Calculated properties

Cu as an interstitial at the interface of Al0.25Ga0.75As on GaAs(001), 1.56×10¹⁴ per cm² by hybrid DFT (HSE06) -> energy relative to the main interface site (as an interstitial, in the interior of GaAs) 0.09 eV, energy relative to the main interface site (as an interstitial, in the interface) 0.00 eV, energy relative to the main interface site (as an interstitial, in the interior of Al0.25Ga0.75As) 0.00 eV
N incorporated on Ge or Si sites at the SiO₂/Si₀.₅Ge₀.₅(001) heterojunction interface, 1.62×10¹⁴ cm⁻² by DFT (r2SCAN) (remark: another sort of site lies lower; energies inside the oxide are probably several eV too high; a lone dopant may differ; an idealized interface; this method failed its lab check) -> energy relative to the main interface site (in place of Si, in the interface) 4.79 eV, energy relative to the main interface site (in place of O, in the interface) -1.01 eV, energy relative to the main interface site (in place of Si, in the interior of SiO2) 12.50 eV, energy relative to the main interface site (in place of O, in the interior of SiO2) 0.30 eV
Se in place of As or P at the interface of In0.5Ga0.5As on InP(001), 1.43×10¹⁴ per cm² by hybrid DFT (HSE06) -> energy relative to the main interface site (in place of P, in the interior of InP) 0.06 eV, energy relative to the main interface site (in place of P, in the second atomic layer of InP) 0.00 eV, energy relative to the main interface site (in place of As, in the first atomic layer of In0.5Ga0.5As) 0.03 eV, energy relative to the main interface site (in place of As, in the interior of In0.5Ga0.5As) 0.00 eV
interstitial H at the C54-TiSi₂(111)/Si(001) interface, 1.12×10¹⁴ cm⁻² by DFT (r2SCAN) (remark: an idealized interface; this method failed its lab check) -> energy relative to the main interface site (as an interstitial, in the interior of Si) 1.88 eV, energy relative to the main interface site (as an interstitial, in the interface) 0.00 eV, energy relative to the main interface site (as an interstitial, in the interior of C54-TiSi2) 0.83 eV
Sn incorporated on Ga or In sites at the In₀.₂₅Ga₀.₇₅N/GaN(0001) heterojunction interface, 2.85×10¹⁴ cm⁻² by DFT (r2SCAN) -> energy relative to the main interface site (in place of Ga, in the interior of In0.25Ga0.75N) 0.07 eV, energy relative to the main interface site (in place of In, in the interior of In0.25Ga0.75N) 0.02 eV
aluminum replacing silicon at the interface between NiSi(101) and Si(111), 1.95×10¹⁴ cm⁻² by DFT (r2SCAN) (remark: an idealized interface; this method failed its lab check) -> energy relative to the main interface site (in place of Si, in the third atomic layer of NiSi) 0.00 eV, energy relative to the main interface site (in place of Si, in the interior of NiSi) 0.31 eV
Al segregated at the SiO₂/Si(110) interface on the Si site, abrupt interface model, 1.59×10¹⁴ cm⁻² by hybrid DFT (HSE06) (remark: energies inside the insulator are largely the cost of charging the slab; an idealized interface; this method failed its lab check) -> energy relative to the main interface site (in place of Si, in the interior of Si) 0.66 eV, energy relative to the main interface site (in place of Si, in the first atomic layer of Si) 0.00 eV
Si(001)/NiSi₂(001) heterointerface with Te atoms occupying Si sites, 1.69×10¹⁴ cm⁻² by hybrid DFT (HSE06) (remark: a lone dopant may differ; an idealized interface; the same calculation in r2SCAN failed its lab check) -> energy relative to the main interface site (in place of Si, in the interior of Si) 0.13 eV, energy relative to the main interface site (in place of Si, in the third atomic layer of Si) 0.13 eV, energy relative to the main interface site (in place of Si, in the second atomic layer of Si) 0.05 eV, energy relative to the main interface site (in place of Si, in the interface) 0.00 eV, energy relative to the main interface site (in place of Si, in the interior of NiSi2) 1.15 eV
Ge in place of Si at the interface of TiSi(101) on Si(001), 1.69×10¹⁴ per cm² by DFT (r2SCAN) (remark: an idealized interface; this method failed its lab check) -> energy relative to the main interface site (in place of Si, in the interior of Si) 0.05 eV, energy relative to the main interface site (in place of Si, in the seventh atomic layer of Si) 0.04 eV, energy relative to the main interface site (in place of Si, in the third atomic layer of Si) 0.03 eV, energy relative to the main interface site (in place of Si, in the second atomic layer of Si) 0.01 eV, energy relative to the main interface site (in place of Si, in the first atomic layer of Si) 0.11 eV, energy relative to the main interface site (in place of Si, in the first atomic layer of TiSi) 0.00 eV
substitutional Be on Ge or Si sites at the Si₀.₅Ge₀.₅/Si(111) interface, 1.95×10¹⁴ cm⁻² by DFT (r2SCAN) (remark: the alloy is an ordered stand-in) -> energy relative to the main interface site (in place of Si, in the second atomic layer of Si0.5Ge0.5) 0.00 eV, energy relative to the main interface site (in place of Ge, in the interior of Si0.5Ge0.5) -0.01 eV, energy relative to the main interface site (in place of Si, in the interior of Si0.5Ge0.5) -0.07 eV
F interstitial at the NiSi₂(110)/Si(110) interface, 1.59×10¹⁴ cm⁻² by hybrid DFT (HSE06) (remark: another sort of site lies lower; a lone dopant may differ; an idealized interface; the same calculation in r2SCAN failed its lab check) -> energy relative to the main interface site (as an interstitial, in the interior of Si) 0.89 eV, energy relative to the main interface site (as an interstitial, in the interface) 0.00 eV, energy relative to the main interface site (in place of Si, in the first atomic layer of Si) -0.29 eV, energy relative to the main interface site (as an interstitial, in the interior of NiSi2) 1.99 eV
Sn in place of Si at the interface of GaP on Si(001), 1.69×10¹⁴ per cm² by DFT (r2SCAN) -> energy relative to the main interface site (in place of Si, in the interior of Si) 0.09 eV, energy relative to the main interface site (in place of Si, in the seventh atomic layer of Si) 0.09 eV, energy relative to the main interface site (in place of Si, in the third atomic layer of Si) 0.07 eV, energy relative to the main interface site (in place of Si, in the second atomic layer of Si) 0.20 eV, energy relative to the main interface site (in place of Si, in the first atomic layer of Si) 0.00 eV
substitutional Se on the As site at the TiN(001)/In₀.₅Ga₀.₅As(001) interface, 1.44×10¹⁴ cm⁻² by hybrid DFT (HSE06) (remark: an idealized interface; the same calculation in r2SCAN failed its lab check on Si and Ge) -> energy relative to the main interface site (in place of As, in the interior of In0.5Ga0.5As) 1.21 eV, energy relative to the main interface site (in place of As, in the third atomic layer of In0.5Ga0.5As) 0.76 eV, energy relative to the main interface site (in place of As, in the first atomic layer of In0.5Ga0.5As) 0.00 eV
Zn in place of Ga or In at the interface of In0.5Ga0.5As on InP(001), 1.43×10¹⁴ per cm² by DFT (r2SCAN) -> energy relative to the main interface site (in place of In, in the interior of In0.5Ga0.5As) -0.01 eV, energy relative to the main interface site (in place of Ga, in the interior of In0.5Ga0.5As) -0.04 eV
Pt_W substitutional defect at the interface between WSi₂(110) and Si(001), 1.12×10¹⁴ cm⁻² by hybrid DFT (HSE06) (remark: another sort of site lies lower; an idealized interface; the same calculation in r2SCAN failed its lab check) -> energy relative to the main interface site (in place of Si, in the interface) -0.09 eV, energy relative to the main interface site (in place of W, in the second atomic layer of WSi2) 0.00 eV, energy relative to the main interface site (in place of W, in the interior of WSi2) 2.68 eV
boron replacing germanium at the interface between Y₃Ge₅(0001) and Ge(111), 1.2×10¹⁴ cm⁻² by hybrid DFT (HSE06) (remark: an idealized interface; the same calculation in r2SCAN failed its lab check) -> energy relative to the main interface site (in place of Ge, in the interior of Ge) 0.46 eV, energy relative to the main interface site (in place of Ge, in the third atomic layer of Ge) 0.00 eV
F_i at the TiN(111)/4H-SiC(0001) interface, 3.05×10¹⁴ cm⁻² by DFT (r2SCAN) (remark: the contact is strongly strained; an idealized interface; this method failed its lab check on Si and Ge) -> energy relative to the main interface site (as an interstitial, in the interior of 4H-SiC) 1.67 eV, energy relative to the main interface site (as an interstitial, in the interface) 0.00 eV, energy relative to the main interface site (as an interstitial, in the interior of TiN) 1.18 eV
Pt_Mo substitutional defect at the interface between MoSi₂(110) and Si(001), 1.12×10¹⁴ cm⁻² by DFT (r2SCAN) (remark: another sort of site lies lower; an idealized interface; this method failed its lab check) -> energy relative to the main interface site (in place of Si, in the interior of Si) 1.20 eV, energy relative to the main interface site (in place of Si, in the first atomic layer of Si) -0.88 eV, energy relative to the main interface site (in place of Mo, in the second atomic layer of MoSi2) 0.00 eV, energy relative to the main interface site (in place of Mo, in the interior of MoSi2) 1.72 eV
Pd in place of Co at the interface of CoSi2(001) on Si(001), sevenfold, 1.69×10¹⁴ per cm² by hybrid DFT (HSE06) (remark: the contact is strongly strained; an idealized interface; the same calculation in r2SCAN failed its lab check) -> energy relative to the main interface site (in place of Co, in the first atomic layer of CoSi2) 0.00 eV, energy relative to the main interface site (in place of Co, in the interior of CoSi2) 0.70 eV
substitutional Bi on Ge or Si sites at the Si₀.₅Ge₀.₅/Si(001) interface, 1.69×10¹⁴ cm⁻² by DFT (r2SCAN) (remark: the alloy is an ordered stand-in) -> energy relative to the main interface site (in place of Si, in the interior of Si0.5Ge0.5) 0.07 eV, energy relative to the main interface site (in place of Ge, in the interior of Si0.5Ge0.5) 0.04 eV
phosphorus replacing silicon at the interface between NiSi(010) and Si(001), 1.69×10¹⁴ cm⁻² by hybrid DFT (HSE06) (remark: an idealized interface; the same calculation in r2SCAN failed its lab check) -> energy relative to the main interface site (in place of Si, in the interior of Si) 0.83 eV, energy relative to the main interface site (in place of Si, in the third atomic layer of Si) 0.29 eV, energy relative to the main interface site (in place of Si, in the first atomic layer of NiSi) 0.00 eV, energy relative to the main interface site (in place of Si, in the interior of NiSi) 0.66 eV
Pb replacing Ge or Si at the interface between Ge and the Si(001) substrate, 1.69×10¹⁴ cm⁻² by hybrid DFT (HSE06) -> energy relative to the main interface site (in place of Si, in the interior of Si) 0.07 eV, energy relative to the main interface site (in place of Si, in the first atomic layer of Si) 0.02 eV, energy relative to the main interface site (in place of Ge, in the second atomic layer of Ge) 0.00 eV, energy relative to the main interface site (in place of Ge, in the interior of Ge) 0.00 eV
Zn replacing Al, Ga or In at the interface of In₀.₅Al₀.₅P grown on (001) In₀.₅Ga₀.₅P, 1.55×10¹⁴ cm⁻² by DFT (r2SCAN) -> energy relative to the main interface site (in place of Ga, in the second atomic layer of In0.5Ga0.5P) 0.03 eV, energy relative to the main interface site (in place of In, in the interior of In0.5Al0.5P) 0.24 eV, energy relative to the main interface site (in place of Al, in the interior of In0.5Al0.5P) 0.16 eV
Bi impurity on a mixed (Ge,Si) site at the interface between CoSi₂(001) and Si₀.₅Ge₀.₅(001), 1.62×10¹⁴ cm⁻² by hybrid DFT (HSE06) (remark: the contact is strongly strained; a lone dopant may differ; an idealized interface; the same calculation in r2SCAN failed its lab check) -> energy relative to the main interface site (in place of Ge, in the interior of Si0.5Ge0.5) 0.80 eV, energy relative to the main interface site (in place of Si, in the third atomic layer of Si0.5Ge0.5) 0.42 eV, energy relative to the main interface site (in place of Ge, in the first atomic layer of Si0.5Ge0.5) 0.11 eV, energy relative to the main interface site (in place of Si, in the first atomic layer of CoSi2) 0.00 eV, energy relative to the main interface site (in place of Si, in the interior of CoSi2) 1.58 eV
N incorporated on Ge or Si sites at the SiO₂/Si₀.₇₅Ge₀.₂₅(001) heterojunction interface, 1.66×10¹⁴ cm⁻² by hybrid DFT (HSE06) (remark: another sort of site lies lower; energies inside the oxide are probably several eV too high; a lone dopant may differ; an idealized interface; this method failed its lab check) -> energy relative to the main interface site (in place of Ge, in the interior of Si0.75Ge0.25) 1.34 eV, energy relative to the main interface site (in place of Si, in the second atomic layer of Si0.75Ge0.25) 0.00 eV, energy relative to the main interface site (in place of O, in the interface) -0.51 eV, energy relative to the main interface site (in place of Si, in the interior of SiO2) 11.74 eV
Mg substituting for Ge or Si at the interface between Si₀.₅Ge₀.₅ and the Ge(001) substrate, 1.55×10¹⁴ cm⁻² by DFT (r2SCAN) (remark: the alloy is an ordered stand-in) -> energy relative to the main interface site (in place of Ge, in the interior of Si0.5Ge0.5) 0.46 eV, energy relative to the main interface site (in place of Si, in the interior of Si0.5Ge0.5) 0.41 eV
Al(001)/GaAs(001) interface with As termination and O on the As site, 1.56×10¹⁴ cm⁻² by hybrid DFT (HSE06) (remark: a nearly equal site gives another shift; an idealized interface; the same calculation in r2SCAN failed its lab check on Si and Ge) -> energy relative to the main interface site (in place of As, in the interior of GaAs) 1.34 eV, energy relative to the main interface site (in place of As, in the third atomic layer of GaAs) 0.93 eV, energy relative to the main interface site (in place of As, in the first atomic layer of GaAs) 0.00 eV
substitutional Ga on Ge or Si sites at the Si₀.₅Ge₀.₅/Si(111) interface, 1.95×10¹⁴ cm⁻² by DFT (r2SCAN) (remark: the alloy is an ordered stand-in) -> energy relative to the main interface site (in place of Si, in the second atomic layer of Si0.5Ge0.5) 0.00 eV, energy relative to the main interface site (in place of Ge, in the interior of Si0.5Ge0.5) -0.02 eV, energy relative to the main interface site (in place of Si, in the interior of Si0.5Ge0.5) -0.05 eV
Pt in place of Er at the interface of Er3Si5(11-21) on Si(001), 1.69×10¹⁴ per cm² by DFT (r2SCAN) (remark: another sort of site lies lower; an idealized interface; this method failed its lab check) -> energy relative to the main interface site (in place of Si, in the interior of Si) 1.25 eV, energy relative to the main interface site (in place of Si, in the third atomic layer of Er3Si5) -0.80 eV, energy relative to the main interface site (in place of Er, in the interface) 0.00 eV, energy relative to the main interface site (in place of Er, in the third atomic layer of Er3Si5) 0.23 eV, energy relative to the main interface site (in place of Si, in the interior of Er3Si5) -0.98 eV, energy relative to the main interface site (in place of Er, in the interior of Er3Si5) 0.45 eV
Ge in place of Si at the interface of C49-TiSi2(010) on Si(001), 1.69×10¹⁴ per cm² by DFT (r2SCAN) (remark: the contact is strongly strained; an idealized interface; this method failed its lab check) -> energy relative to the main interface site (in place of Si, in the interior of Si) 0.15 eV, energy relative to the main interface site (in place of Si, in the sixth atomic layer of Si) 0.15 eV, energy relative to the main interface site (in place of Si, in the third atomic layer of Si) 0.12 eV, energy relative to the main interface site (in place of Si, in the second atomic layer of Si) 0.11 eV, energy relative to the main interface site (in place of Si, in the first atomic layer of Si) 0.14 eV, energy relative to the main interface site (in place of Si, in the first atomic layer of C49-TiSi2) 0.00 eV
Al in place of Ga at the interface of Pd(001) on GaAs(001), 1.56×10¹⁴ per cm² by hybrid DFT (HSE06) (remark: an idealized interface; the same calculation in r2SCAN failed its lab check on Si and Ge) -> energy relative to the main interface site (in place of Ga, in the interior of GaAs) 0.22 eV, energy relative to the main interface site (in place of Ga, in the third atomic layer of GaAs) 0.22 eV, energy relative to the main interface site (in place of Ga, in the first atomic layer of GaAs) 0.00 eV
N in place of Ge or Si at the interface of NiSi0.5Ge0.5(10-1) on Si0.5Ge0.5(111), 1.88×10¹⁴ per cm² by DFT (r2SCAN) (remark: another sort of site lies lower; a nearly equal site gives another shift; an idealized interface; this method failed its lab check) -> energy relative to the main interface site (in place of Si, in the interior of Si0.5Ge0.5) 1.77 eV, energy relative to the main interface site (in place of Ge, in the interior of Si0.5Ge0.5) 1.89 eV, energy relative to the main interface site (as an interstitial, in the interior of Si0.5Ge0.5) 1.06 eV, energy relative to the main interface site (in place of Si, in the sixth atomic layer of Si0.5Ge0.5) 1.73 eV, energy relative to the main interface site (in place of Si, in the third atomic layer of Si0.5Ge0.5) 1.48 eV, energy relative to the main interface site (in place of Ge, in the first atomic layer of Si0.5Ge0.5) 0.06 eV